rev-vdW-DF2 run on SiH3N(CH3)2 surface species on the silicon termination of C54-TiSi2(111) with CH3CH(CH3)O preadsorbed at an areal density of 4.4 nm⁻², 1.36 nm² surface supercell (remark: the surface itself rearranges; the layer rearranges into a lower form than its reference; an adsorbed state may be short-lived; it may split as it lands; the search may have missed a lower arrangement of the layer) finished: d(C–N) in the adsorbate = 1.46 Å, d(N–Si) in the adsorbate = 1.73 Å, longest Si–H bond in the adsorbed species = 1.50 Å
rev-vdW-DF2 run on SiF3N(CH3)2 adsorbed on Si-terminated ZrSi2(021) (axes c < a < b) finished: d(C–N) in the adsorbate = 1.47 Å, d(N–Si) in the adsorbate = 1.70 Å, d(Si–F) in the adsorbate = 1.59 Å